Crystal	Functional	Remark	d(Ru–F) at the transition state for the bond being cleaved [angstrom]	net Bader charge of the adsorbate at the transition state [e]	ZPE correction to Ea,fwd [eV]
elementary step RuH2(PF3)* → RuH2* + PF3* on RuAl(110) with mixed Al/Ru termination	rev-vdW-DF2	the saddle has no imaginary mode on a rigid slab	2.88	-0.83	-0.04